DFT results

monoclinic ordered Sn2ZnS1.5Se1.5 (space group C2/m, no. 12), at 3 GPa by PBEsol → electronic density of states near the Fermi level (within about 0.4 eV) 0.185 states/eV per atom
tetragonal YBiO4 (space group I41/amd, no. 141) by PBEsol0 → calculated energy gap 3.1 eV